Crystal  Symmetry  Case  Theory  Remark  Result
a-Al2O3 on a-SiO2  -  Si atom (bonded to 3 O at 1.64 to 1.72 Å and 1 Al at 2.40 Å; 3.1 Å from the defect's centre; 0.4 Å into the amorphous Al2O3 from the interface) at an O vacancy with added F (charge -1; 1.1 Å into the amorphous Al2O3 from the interface) in a stack  PBEsol ΔSCF on HSE06 geometries  atoms' shifts narrowly missed their lab check; one small model of the interface; atoms move off their sites; the frozen core made Si's shifts 12% too large in test molecules  ΔBE (Si 2p, same atom, with defect minus without) -1.69 eV; Si 2p ΔBE, initial-state part (with defect minus without, same atom) -1.28 eV; final-state relaxation contribution to the Si 2p BE shift vs. the same atom with no defect -0.41 eV
gas-phase reaction RuBr2 → RuBr + Br  -  -  PBE0-D3(BJ)  spin-orbit coupling is treated only roughly  Ru-Br bond length to the leaving ligand in the reactant 2.371 Å; total Wiberg-Mayer bond order to the leaving ligand 0.84; inverse compliance constant of the breaking bond 208 N/m; q_Bader(LG), reactant (LG = leaving group) -0.47 e; bond snapping energy (electronic, unrelaxed fragments) 361 kJ/mol
CHCHCCCHO(ads) → CCCHO(ads) + C2H2(ads) on Mo(321)  -  -  rev-vdW-DF2  -  C···C distance in the TS, breaking bond 1.97 Å; ν‡ (magnitude of the imaginary frequency, fixed slab) 252 1/cm; transition-state net Bader charge of the adsorbate -2.81 e; zero-point vibrational energy correction to the forward reaction barrier -0.06 eV
single chromium adatom on suspended monolayer MoTe2 (1H polytype) without defects  -  -  r2SCAN+rVV10  this method missed its lab check; the top is a crossing of two electronic states  ETS (through-sheet penetration, free atom = 0) 0.38 eV; saddle-point energy for Cr permeation through the sheet, relative to bulk Cr 4.13 eV
amorphous phase of InGaZnO4 (3 K/ps quench)  -  Ga atom (bonded to 5 O; 3.95 Å from the defect) at an O vacancy (charge +2; the missing O was bonded to 1 In, 1 Ga and 1 Zn; nearest metals Zn at 2.3 Å, Zn at 2.8 Å, Ga at 3.0 Å, Ga at 3.0 Å and In at 3.2 Å)  DFT-r2SCAN  not checked against measurements; a learned potential made the glass; without the cell's charged background, about 0.2 eV higher per unit of positive charge; with the core hole its sign may differ  initial-state ΔBE(Ga 1s) vs. the Ga mean in the defect-free film 0.05 eV; Ga 1s binding energy shift in the initial-state approximation, relative to the same atom without the defect -0.03 eV
pair of neutral Se and Sr atoms in vacuum  -  energetically lowest electronic state obtained  scalar-relativistic r2SCAN  -  HOMO energy at 1.3 Å -2.42 eV; HOMO energy at 1.4 Å -3.08 eV; HOMO energy at 1.5 Å -3.06 eV; HOMO energy at 1.6 Å -3.12 eV; HOMO energy at 1.8 Å -3.15 eV; HOMO energy at 2 Å -3.71 eV
one Ir atom on substrate-free graphene with a complex of one C vacancy and 3 N substitutionals on its rim sites  -  at its final position after adsorption  r2SCAN+rVV10  this method missed its lab check  out-of-plane distance from the center plane of the sheet 1.47 Å
Al5W  P6_322  Al_W-V_W pair  DFT-PBEsol  not checked against measurements; its lowest form is Al vacancy plus 2 × Al on W's site  Eb for Al vacancy and 2 × Al on W's site (energy released on pairing) 1.11 eV
gaseous AsMe2(NH2)  -  -  PBE0-D3(BJ)  -  closest As-C separation between the central atom and its ligands 1.955 Å; longest As–C coordination distance at the As center 1.967 Å; As-N internuclear separation (center-ligand) 1.856 Å; intrinsic atomic orbital charge on the central As 0.71 e; central-atom As charge from Bader charge analysis 1.11 e
zinc-blende Ge0.5Si0.5  -  Au replacing Si (Au_Si), ordered structure, -1 charge state, defect concentration 1×10²⁰ cm⁻³, electron-phonon scattering neglected  r2SCAN + T-matrix and Boltzmann transport  this method missed its lab check on dopants that give free carriers; rough, as its electronic state depends on the k-points; the real, disordered material conducts heat much less well; sensitive to a small gap between the defect's levels  mean phonon-defect scattering rate at 0.5 THz (mass perturbation only) 0.057 ns⁻¹; mean phonon-defect scattering rate at 1 THz (mass perturbation only) 1.3 ns⁻¹; mean phonon-defect scattering rate at 1.5 THz (mass perturbation only) 14 ns⁻¹; mean phonon-defect scattering rate at 2 THz (mass perturbation only) 190 ns⁻¹; mean phonon-defect scattering rate at 3 THz (mass perturbation only) 55 ns⁻¹; mean phonon-defect scattering rate at 4 THz (mass perturbation only) 38 ns⁻¹
alpha-germanium  -  S on a lattice site (S_Ge), total magnetic moment 1 μB for q = +1 and 0 μB for q = 0  HISS  it has rearranged away from the named sites  configuration-coordinate difference ΔQ between the q = +1 and q = 0 equilibrium geometries 7.47 amu^½ Å; maximum atomic displacement between charge states +1 and 0 1.01 Å
third intermediate in the aqueous cleavage of the Si-O bond of Si(OH)3-OSi(OH)3 (a cluster model of SiO2) by HF with H3O⁺  -  3 further explicit waters, etchant at 1 mol/L, its parts already together, associative path; at this point: adduct  B3LYP-D4/C-PCM  -  distance between the central Si and the leaving O 2.017 Å; length of the new Si-F bond 1.665 Å; angle between the newly bound group and the leaving group at the reaction center 178 degrees
a-Al2O3 on a-In3GaZn2O8  -  In atom (bonded to 6 O at 2.07 to 2.46 Å; 3.1 Å from the defect's centre; 1.4 Å into the amorphous In3GaZn2O8 from the interface) at interstitial H (charge +1; 1.2 Å into the amorphous Al2O3 from the interface) in a stack  HSE06 ΔSCF  atoms' shifts narrowly missed their lab check; one small model of the interface; includes a wider rearrangement of the stack  In 3d BE shift (reference: mean peak position inside the amorphous In3GaZn2O8, defect absent) 0.66 eV
gas-phase dissociative electron attachment e⁻ + IrCp(chd) → IrCp⁻ + chd  -  chd: 1,3-cyclohexadiene  B2GP-PLYP-D3(BJ)//ωB97X-D3(BJ)  not checked against measurements  thermodynamic threshold energy at 0 K 4.07 eV
monoclinic (P21/c) HfO2:Si, 6.25% cation substitution, dopants in successive adjacent cation planes perpendicular to the polar phase's c direction  -  unstrained Hf30Si2O64 supercell  r2SCAN+rVV10  -  β 99.2 degrees; V per cation 34.04 Å³
gas-phase dissociation Mo(NtBu)F → Mo(NtBu) + F  -  -  B2GP-PLYP-D3(BJ)//ωB97X-D3(BJ)  not checked against measurements; a ground state's spin is unsure; spin-contaminated  dissociation energy at 0 K 6.24 eV
the gas-phase dissociative electron attachment e⁻ + InMePh → InPh + CH3⁻  -  -  PBE0-D3(BJ)//ωB97X-D3(BJ)  not checked against measurements  thermodynamic threshold energy at 0 K 1.15 eV
alpha-quartz silica  P3_221  Hf replacing Si complexed with the O self-interstitial (Hf_Si–O_i), charge -1, spin 1/2, about C1 symmetry, nucleus: O with 1 Si at 1.68 Å and 1 Hf at 2.05 Å, part of the defect, 2.05 Å from the atom with the most spin  DFT-HSE06  -  principal component of A(¹⁷O) with the smallest absolute value 50.7 MHz; ¹⁷O HFC principal value Aii (second largest in magnitude) 52.2 MHz; ¹⁷O principal hyperfine coupling constant (largest in magnitude) -173 MHz; core-polarization contribution to the ¹⁷O isotropic hyperfine coupling constant 64.5 MHz
zinc-blende ZnSe  F-43m  B on Se's site  DD-RSH-CAM  -  upper limit of the stable charge-state range 1 e; lower end of the stable charge-state range -2 e
gas-phase dissociative ionization e⁻ + Si(NMe2)(OH) → Si(NMe2) + OH⁺ + 2 e⁻  -  -  ωB97M-V//ωB97X-D3(BJ)  not checked against measurements  thermodynamic threshold energy at 0 K 18.18 eV
gaseous AsF2⁺  -  singlet, cation of: arsenic difluoride  ωB97X-D3(BJ)  -  zero-point vibrational energy (ZPVE) 0.124 eV
Ti(NH)Cl3* fragmentation step giving TiCl3* + NH* on a TiN(100) slab with an N/Ti mixed termination  -  -  r2SCAN+rVV10//rev-vdW-DF2  the same calculation in rev-vdW-DF2 missed its lab check  reaction barrier measured from the adsorbed reactant 2.65 eV
second transition state in the aqueous oxidation of the Si-Si bond of Si(GeH3)(SiH3)(OH)-SiH3 (a cluster model of SiGe) by peracetic acid  -  3 further explicit waters, etchant at 1 mol/L, multistep oxidation; at this point: H transfer  ωB97M-V/SMD//B3LYP-D4  -  Si-Si Wiberg bond order (bond to the leaving group) 0.92; IAO charge on the central Si atom 0.67 e; IAO partial charge of the leaving silicon atom 0.35 e
the reaction CH3CHCH2* → CH3CHCH* + H* on Ru(0001)  -  -  r2SCAN+rVV10//rev-vdW-DF2  not checked against measurements  reaction energy at infinite separation of the adsorbed species -0.39 eV
gas-phase dissociation SnMe3(OH) → SnMe3 + OH  -  -  CCSD(T)//ωB97X-D3(BJ)  not checked against measurements  dissociation energy at 0 K 4.16 eV
baddeleyite-type hafnium oxide  -  W replacing Hf (W_Hf), total magnetic moment 1 μB for q = +1 and 2 μB for q = 0  DFT-r2SCAN  such energies were too low in their lab check  classical (Franck-Condon) emission energy for radiative electron capture at charge +1 0.88 eV; E_abs for electron photoemission to the conduction band from q = 0 (vertical) 2.68 eV
ionizing electron–CH2SiH3 collision producing SiH3 + CH2⁺ + 2e in the gas phase  -  parent molecule: silylmethyl radical  r2SCAN-D4//ωB97X-D3(BJ)  not checked against measurements  thermodynamic threshold energy at 0 K 14.57 eV
Al0.75Sc0.25N in the flat-layer P6_3/mmc-type hexagonal structure (planarity imposed), 8.33% of cation sites occupied by Ga  -  in-plane lattice fixed to that of wurtzite (0001) at 0% biaxial strain, one Al32Sc12Ga4N48 special quasirandom structure  DFT-r2SCAN  not checked against measurements  lattice constant a 3.227 Å; c-axis lattice parameter 4.530 Å
CH3C(N)NH2(ads) → CH3C(N)NH(ads) + H(ads) on the Co(0001) surface  -  -  RPBE//rev-vdW-DF2  -  reaction barrier measured from the adsorbed reactant 1.31 eV
Si(100)-(2×1), with one Cl on each dimer atom  -  etch step (*Si)2SiCl2 + HF(g) → (*Si)SiCl2F + *SiH (HF breaking the Si-Si back bond; once the site has reacted with 1 Cl2), 1.18 nm² cell  HSE06-D3(BJ)//r2SCAN+rVV10 with a CCSD(T) cluster correction  not checked against measurements; includes the strain of a crowded layer  pre-reaction adsorption energy (negative = favorable) -0.13 eV; E(product) − E(separated reactants) -1.79 eV
pristine W(110) compared with an amorphous Si3N4 surface carrying 4.3 NH2 and 4.3 NH groups per nm²  -  initial uptake of MoF6 after the inhibitor acetic acid (100 Pa; a full layer wherever it stays), precursor partial pressure 10 Pa  transition-state theory on r2SCAN+rVV10 (no better than guessing on published processes)  this method missed its lab check on sticking probabilities; first steps on ideal surfaces, not a film's selectivity; one patch of a glass that a learned potential made; the limits are for a further step that takes 1 s or no time; the slab has a lower form; this approach missed its lab check on selectivity; uptake on W(110) may be too low  lower estimate of log10 of the relative uptake rate, W(110) vs. Si3N4, at T = 250 °C -16.0; lower estimate of log10 of the relative uptake rate, W(110) vs. Si3N4, at T = 400 °C -12.2; upper limit of the common logarithm of the uptake rate on W(110) divided by that on Si3N4, 250 °C 7.4; upper limit of the common logarithm of the uptake rate on W(110) divided by that on Si3N4, 400 °C 7.6
amorphous In-Ga oxide (In:Ga = 1:1)  -  O atom (bonded to 1 In and 2 Ga; 2.56 Å from the defect) at interstitial H (charge -1; as H on metal; nearest metals Ga at 1.6 Å, In at 1.8 Å, Ga at 3.3 Å, In at 3.3 Å and In at 3.5 Å)  HSE06 on r2SCAN geometries  such values missed their lab check; a learned potential made the glass; usually not the lowest form at this charge; includes a lasting rearrangement of the glass  oxygen-17 quadrupolar coupling C_Q 3.93 MHz